Calculated properties

Formula; Symmetry; Case; Theory; Remark; Result
alpha-aluminium oxide; -; Al-site Be (Be_Al); DFT-HSE06; this charge state isn't settled; "r_min(Be–O), charge state q = +3 1.56 angstrom; displacement of Be from the lattice site in charge state +3 0.77 angstrom; r_min(Be–O), charge state q = +1 1.61 angstrom; displacement of Be from the lattice site in charge state +1 0.52 angstrom; r_min(Be–O), charge state q = 0 1.59 angstrom; displacement of Be from the lattice site in charge state 0 0.67 angstrom"
alpha-quartz silicon(IV) oxide; -; Si-site Be (Be_Si); DD-RSH-CAM; this charge state isn't settled; "r_min(Be–O), charge state q = +4 1.66 angstrom; displacement of Be from the lattice site in charge state +4 2.54 angstrom; r_min(Be–O), charge state q = +3 1.45 angstrom; displacement of Be from the lattice site in charge state +3 2.36 angstrom; r_min(Be–O), charge state q = +2 1.43 angstrom; displacement of Be from the lattice site in charge state +2 1.81 angstrom"
IGZO; #160; In-site Be (Be_In); DD-RSH-CAM; -; "r_min(Be–O), charge state q = -1 1.65 angstrom; displacement of Be from the lattice site in charge state -1 0.86 angstrom"
rutile (titanium(IV) oxide); -; Ti-site Be (Be_Ti); DD-RSH-CAM; -; "r_min(Be–O), charge state q = +2 1.60 angstrom; displacement of Be from the lattice site in charge state +2 0.86 angstrom; r_min(Be–O), charge state q = +1 1.62 angstrom; displacement of Be from the lattice site in charge state +1 0.85 angstrom; r_min(Be–O), charge state q = -2 1.56 angstrom; displacement of Be from the lattice site in charge state -2 1.11 angstrom"